Computed values

According to rev-vdW-DF2, CC(O)CHC(O)O adsorbed on the Rh(100) surface has a shortest bond from adsorbate C to surface Rh of 2.03 Å, a shortest bond from adsorbate O to surface Rh of 2.08 Å, a longest C-C bond length within the adsorbate of 1.51 Å, a longest C-O bond length within the adsorbate of 1.34 Å and a C-H bond length within the adsorbate of 1.09 Å.